- NiRh₃ (space group Pm3̄m), (221) facet: r2SCAN surface energy 2.3 J/m2